an isolated pair of neutral Ar and Bi atoms, lowest electronic state found, relative to the separate atoms by scalar-relativistic Hartree-Fock (remark: not checked against measurements; lacks spin-orbit coupling, which matters here) => E_int at R = 1 Å 197.8 eV, E_int at R = 1.1 Å 136.2 eV, E_int at R = 1.2 Å 95.15 eV, E_int at R = 1.3 Å 66.91 eV, E_int at R = 1.4 Å 47.20 eV, E_int at R = 1.5 Å 33.41 eV
an isolated pair of neutral Al and Ge atoms, lowest electronic state found, relative to the separate atoms by scalar-relativistic r²SCAN (remark: not checked against measurements) => E_int at R = 1.1 Å 43.48 eV, E_int at R = 1.2 Å 29.49 eV, E_int at R = 1.3 Å 19.85 eV, E_int at R = 1.4 Å 13.09 eV, E_int at R = 1.5 Å 8.257 eV, E_int at R = 1.6 Å 4.818 eV
iron–rhenium neutral-atom pair in isolation, pair energy minus the sum of the isolated-atom energies, lowest state found by scalar-relativistic LDA (remark: not checked against measurements) => E_int at R = 0.3 Å 10637.3 eV, E_int at R = 0.35 Å 7039.5 eV, E_int at R = 0.4 Å 4754.4 eV, E_int at R = 0.45 Å 3308.6 eV, E_int at R = 0.5 Å 2367.8 eV, E_int at R = 0.6 Å 1272.3 eV
bromine–strontium neutral-atom pair in isolation, pair energy minus the sum of the isolated-atom energies, lowest state found by scalar-relativistic LDA (remark: not checked against measurements) => E_int at R = 0.3 Å 8455.0 eV, E_int at R = 0.35 Å 5712.7 eV, E_int at R = 0.4 Å 3951.4 eV, E_int at R = 0.45 Å 2840.7 eV, E_int at R = 0.5 Å 2117.8 eV, E_int at R = 0.6 Å 1143.7 eV
cesium–bismuth neutral-atom pair in isolation, pair energy minus the sum of the isolated-atom energies, lowest state found by scalar-relativistic LDA (remark: not checked against measurements; lacks spin-orbit coupling, which matters here) => E_int at R = 2 Å 8.885 eV, E_int at R = 2.2 Å 3.600 eV, E_int at R = 2.4 Å 1.081 eV, E_int at R = 2.6 Å -0.030 eV, E_int at R = 2.8 Å -0.671 eV, E_int at R = 3 Å -1.112 eV
an isolated pair of neutral As and Nb atoms, lowest electronic state found, relative to the separate atoms by scalar-relativistic PBE0 (remark: not checked against measurements) => E_int at R = 0.7 Å 635.5 eV, E_int at R = 0.8 Å 386.2 eV, E_int at R = 0.9 Å 245.6 eV, E_int at R = 1 Å 159.2 eV, E_int at R = 1.1 Å 104.0 eV, E_int at R = 1.2 Å 67.68 eV
lithium–ruthenium neutral-atom pair in isolation, pair energy minus the sum of the isolated-atom energies, lowest state found by scalar-relativistic CCSD(T) (remark: not checked against measurements) => E_int at R = 0.35 Å 803.3 eV, E_int at R = 0.4 Å 565.7 eV, E_int at R = 0.45 Å 405.6 eV, E_int at R = 0.5 Å 296.7 eV, E_int at R = 0.6 Å 167.9 eV, E_int at R = 0.7 Å 100.2 eV
an isolated pair of neutral As and Pb atoms, lowest electronic state found, relative to the separate atoms by scalar-relativistic ωB97M-V (remark: not checked against measurements) => E_int at R = 0.35 Å 9312.6 eV, E_int at R = 0.4 Å 6434.9 eV, E_int at R = 0.45 Å 4549.6 eV, E_int at R = 0.5 Å 3244.4 eV, E_int at R = 0.6 Å 1730.8 eV, E_int at R = 0.7 Å 999.3 eV
aluminum–rubidium neutral-atom pair in isolation, pair energy minus the sum of the isolated-atom energies, lowest state found by scalar-relativistic CCSD(T) (remark: not checked against measurements) => E_int at R = 2 Å 3.819 eV, E_int at R = 2.2 Å 2.046 eV, E_int at R = 2.4 Å 0.994 eV, E_int at R = 2.6 Å 0.382 eV, E_int at R = 2.8 Å 0.060 eV
an isolated pair of neutral Ne and Br atoms, lowest electronic state found, relative to the separate atoms by scalar-relativistic PBE0 (remark: not checked against measurements) => E_int at R = 1 Å 56.10 eV, E_int at R = 1.1 Å 36.28 eV, E_int at R = 1.2 Å 24.35 eV, E_int at R = 1.3 Å 16.84 eV, E_int at R = 1.4 Å 11.83 eV, E_int at R = 1.5 Å 8.324 eV
neon–iridium neutral-atom pair in isolation, pair energy minus the sum of the isolated-atom energies, lowest state found by scalar-relativistic r²SCAN (remark: not checked against measurements; lacks spin-orbit coupling, which matters here) => E_int at R = 0.9 Å 133.2 eV, E_int at R = 1 Å 83.73 eV, E_int at R = 1.1 Å 52.43 eV, E_int at R = 1.2 Å 32.67 eV, E_int at R = 1.3 Å 20.38 eV, E_int at R = 1.4 Å 12.85 eV
calcium–tantalum neutral-atom pair in isolation, pair energy minus the sum of the isolated-atom energies, lowest state found by scalar-relativistic ωB97M-V (remark: not checked against measurements) => E_int at R = 0.7 Å 613.3 eV, E_int at R = 0.8 Å 367.3 eV, E_int at R = 0.9 Å 225.7 eV
xenon–lanthanum neutral-atom pair in isolation, pair energy minus the sum of the isolated-atom energies, lowest state found by scalar-relativistic LDA (remark: not checked against measurements) => E_int at R = 3.75 Å -0.116 eV
an isolated pair of neutral Ca and Os atoms, lowest electronic state found, relative to the separate atoms by scalar-relativistic MP2 (remark: not checked against measurements; lacks spin-orbit coupling, which matters here; less sure, as one determinant describes the pair poorly) => E_int at R = 2 Å -0.109 eV
boron–tin neutral-atom pair in isolation, pair energy minus the sum of the isolated-atom energies, lowest state found by scalar-relativistic ωB97M-V (remark: not checked against measurements) => E_int at R = 0.9 Å 72.30 eV, E_int at R = 1 Å 46.91 eV, E_int at R = 1.1 Å 30.81 eV, E_int at R = 1.2 Å 20.11 eV, E_int at R = 1.3 Å 12.77 eV, E_int at R = 1.4 Å 7.679 eV
carbon–iron neutral-atom pair in isolation, pair energy minus the sum of the isolated-atom energies, lowest state found by scalar-relativistic MP2 (remark: not checked against measurements; far from CCSD(T), as second order isn't enough) => E_int at R = 0.9 Å 23.34 eV, E_int at R = 1 Å 10.33 eV, E_int at R = 1.1 Å 2.863 eV, E_int at R = 1.2 Å -1.482 eV, E_int at R = 1.3 Å -4.440 eV, E_int at R = 1.4 Å -7.746 eV
nitrogen–chlorine neutral-atom pair in isolation, pair energy minus the sum of the isolated-atom energies, lowest state found by scalar-relativistic MP2 (remark: not checked against measurements) => E_int at R = 0.35 Å 820.5 eV, E_int at R = 0.4 Å 585.9 eV, E_int at R = 0.45 Å 433.3 eV, E_int at R = 0.5 Å 330.8 eV, E_int at R = 0.6 Å 205.6 eV, E_int at R = 0.7 Å 122.2 eV
beryllium–krypton neutral-atom pair in isolation, pair energy minus the sum of the isolated-atom energies, lowest state found by scalar-relativistic LDA (remark: not checked against measurements) => E_int at R = 0.8 Å 87.64 eV, E_int at R = 0.9 Å 59.22 eV, E_int at R = 1 Å 39.96 eV, E_int at R = 1.1 Å 26.83 eV, E_int at R = 1.2 Å 17.99 eV, E_int at R = 1.3 Å 12.11 eV
gallium–cadmium neutral-atom pair in isolation, pair energy minus the sum of the isolated-atom energies, lowest state found by scalar-relativistic r²SCAN (remark: not checked against measurements) => E_int at R = 0.3 Å 9216.3 eV, E_int at R = 0.35 Å 6166.8 eV, E_int at R = 0.4 Å 4317.4 eV, E_int at R = 0.45 Å 3105.2 eV, E_int at R = 0.5 Å 2210.8 eV, E_int at R = 0.6 Å 1181.8 eV
neon–barium neutral-atom pair in isolation, pair energy minus the sum of the isolated-atom energies, lowest state found by scalar-relativistic PBE0 (remark: not checked against measurements) => E_int at R = 1.2 Å 41.37 eV, E_int at R = 1.3 Å 28.83 eV, E_int at R = 1.4 Å 20.33 eV, E_int at R = 1.5 Å 14.35 eV, E_int at R = 1.6 Å 10.07 eV, E_int at R = 1.8 Å 4.844 eV
germanium–xenon neutral-atom pair in isolation, pair energy minus the sum of the isolated-atom energies, lowest state found by scalar-relativistic MP2 (remark: not checked against measurements) => E_int at R = 2.2 Å 2.142 eV, E_int at R = 2.4 Å 0.882 eV, E_int at R = 2.6 Å 0.285 eV, E_int at R = 2.8 Å 0.017 eV, E_int at R = 3 Å -0.089 eV
iron–iridium neutral-atom pair in isolation, pair energy minus the sum of the isolated-atom energies, lowest state found by scalar-relativistic ωB97M-V (remark: not checked against measurements) => E_int at R = 0.7 Å 720.0 eV, E_int at R = 0.8 Å 403.9 eV, E_int at R = 0.9 Å 234.1 eV
argon–strontium neutral-atom pair in isolation, pair energy minus the sum of the isolated-atom energies, lowest state found by scalar-relativistic LDA (remark: not checked against measurements) => E_int at R = 3.25 Å 0.047 eV, E_int at R = 3.5 Å 0.002 eV, E_int at R = 3.75 Å -0.022 eV, E_int at R = 4 Å -0.034 eV
beryllium–molybdenum neutral-atom pair in isolation, pair energy minus the sum of the isolated-atom energies, lowest state found by scalar-relativistic MP2 (remark: not checked against measurements) => E_int at R = 1.4 Å 6.409 eV, E_int at R = 1.5 Å 4.524 eV, E_int at R = 1.6 Å 3.147 eV, E_int at R = 1.8 Å 1.331 eV, E_int at R = 2 Å 0.014 eV, E_int at R = 2.2 Å -0.506 eV